Computed values

crystal	system	method	remark	result
hydrogen-terminated silicon (111) with one hydrogen atom on every surface atom	band of the rock of CH3 bonded to C (mixed with the C-C stretch of CH3 bonded to C; rock of CH3 bonded to N; the lower in wavenumber of 2 such; 3 modes per cell) at the reacting site after the step Si-H* + Hf(NEtMe)4 → Si-Hf(NEtMe)3* + HNEtMe, 1.2 nm² supercell	r2SCAN+rVV10	the product may have lower forms	participation of the named motion in the band 22 %
C–C bond scission (C2* → 2 C*) on the Co–Si-terminated (110) surface of CoSi$_{2}$	-	rev-vdW-DF2	not checked against measurements	reaction energy relative to isolated adsorbed species, without coadsorbate interactions 0.64 eV
ZnO (P63mc) with Sn on 1.39% of the Zn sites (5.9×10²⁰ cm⁻³)	periodic array of neutral dopants, at the undoped r2SCAN lattice, no spin-orbit coupling	TASK on r2SCAN geometries	not checked against measurements; the conduction band edge is ill-defined	shift of the lowest split CBM level upon doping -0.374 eV; spectral weight (split conduction band edge, lowest level) 74 %; shift of the second-lowest split CBM level upon doping 0.709 eV; unfolding weight of the second CBM sublevel in order of increasing energy 24 %
InMe3 adsorbed on hydroxylated monoclinic ZrO2(-111), with 4.5 bridging OH per nm²	0.75 intact molecules per nm²	r2SCAN+rVV10	not checked against measurements; a bond of the surface opens	energy of adsorption, negative when adsorption is favorable -1.41 eV
Mo(110) (bare) against a-Si$_{3}$N$_{4}$ terminated by NH$_{2}$ at 4.3 per nm² and NH at 4.3 per nm²	initial uptake of MoCl5 after the inhibitor C6H6 (100 Pa; a full layer wherever it stays), precursor gas at 10 Pa	transition-state theory on rev-vdW-DF2//r2SCAN+rVV10 (no better than guessing on published processes)	this method missed its lab check on sticking probabilities; first steps on ideal surfaces, not a film's selectivity; one patch of a glass that a learned potential made; the slab has a lower form; this approach missed its lab check on selectivity; uptake on Mo(110) may be too high; uptake on Si3N4 may be too high	log10 of the uptake rate ratio of Mo(110) to Si$_{3}$N$_{4}$ at 250 °C 0.0; log10 of the uptake rate ratio of Mo(110) to Si$_{3}$N$_{4}$ at 400 °C 0.5
isolated Kr⁰–Nb⁰ atom pair	lowest state found, E$_{int}$/V$_{nn}$, with V$_{nn}$ the nuclear repulsion energy	scalar-relativistic r2SCAN	not checked against measurements	screening function χ at an internuclear separation of 1.3 Å 0.00367; screening function χ at an internuclear separation of 1.4 Å 0.00270; screening function χ at an internuclear separation of 1.5 Å 0.00198; screening function χ at an internuclear separation of 1.6 Å 0.00144; screening function χ at an internuclear separation of 1.8 Å 0.000739; screening function χ at an internuclear separation of 2 Å 0.000352
gaseous AuMe(PMe3)⁺	doublet, cation of: methyl(trimethylphosphine)gold	ωB97X-D3(BJ)	-	Hirshfeld charge of the gold atom 0.26 e; methyl ligand Hirshfeld charge q(Me) 0.19 e; Hirshfeld charge on the trimethylphosphine ligand 0.55 e; Hirshfeld spin population on the Au atom 0.23; Hirshfeld spin population on the methyl ligand 0.68; net spin population on the trimethylphosphane ligand from Hirshfeld partitioning 0.09
gas-phase dissociative ionization e⁻ + AlMe2(PH3) → AlMe(PH3)⁺ + CH3 + 2 e⁻	-	ωB97M-V//ωB97X-D3(BJ)	not checked against measurements	thermodynamic threshold energy at 0 K 8.75 eV
H⁺ release from C$_{2}$H$_{4}$O$_{3}$ forming C$_{2}$H$_{3}$O$_{3}$⁻ in aqueous medium	ligand, in any protonation state: glycolate	PBE0-D3(BJ)/SMD//B3LYP-D4 with 12 explicit outer waters	the method's mean absolute error on like measurements is 1.6 log units	pKa value at 25 °C 2.3
CH$_{3}$I(ads) on clean Cu(111)	1.14 intact molecules per nm²	RPBE	-	shortest bond from adsorbate I to surface Cu 2.88 Å
tetragonal (P42/nmc) ZrO2 with Y on 6.25% of the cation sites and Ta on 6.25% of the cation sites	stress-free, one quasi-random Zr28Y2Ta2O64 cell	r2SCAN+rVV10	-	ECN of Y 7.7; mean bond length of yttrium atoms 2.308 Å; ECN of Zr 6.7; mean bond length of zirconium atoms 2.153 Å; ECN of Ta 4.9; mean bond length of tantalum atoms 1.959 Å
methylated a-SiO$_{2}$ slab modeling SiOCH, bearing 2.8 Si-CH$_{3}$ groups and 1.4 OH groups per nm²	reaction O-H* + MoO2Br2 → O-MoO2Br* + HBr, 1.45 nm² surface unit cell	optB88-vdW//r2SCAN+rVV10	r2SCAN+rVV10 missed its lab check on barriers; one patch of a glass that a learned potential made; the slab may have a lower form	activation barrier relative to the adsorbed state 0.94 eV; energy of the transition state with respect to the separated reactants 0.08 eV